C (space group Fd-3m), Fe on C's site, charge +1, spin 1/2, about D2d symmetry, nucleus: C with 3 C at 1.51 Å and 1 Fe at 1.75 Å, 1.75 Å from the atom with the most spin, mean of 4 alike; HSE06 hybrid DFT; smallest-magnitude principal value of the ¹³C hyperfine tensor -22.1 MHz; middle principal component of the carbon-13 HFC tensor (ordered by magnitude) -23.4 MHz; ¹³C hyperfine tensor eigenvalue with the largest absolute value -35.0 MHz; core-polarization contribution to the ¹³C isotropic hyperfine coupling constant 9.55 MHz
4H-SiC (space group No. 186), sulfur atom occupying a silicon lattice site (S_Si), 4H polytype, charge -1, spin 1/2, on the quasi-cubic site of Si, about Cs symmetry, nucleus: C with 3 Si at 1.86 to 1.88 Å and 1 S at 1.92 Å, with the most spin, mean of 2 alike; HSE06 hybrid DFT; smallest-magnitude principal value of the ¹³C hyperfine tensor 101 MHz; middle principal component of the carbon-13 HFC tensor (ordered by magnitude) 101 MHz; ¹³C hyperfine tensor eigenvalue with the largest absolute value 153 MHz; core-polarization contribution to the ¹³C isotropic hyperfine coupling constant -18.2 MHz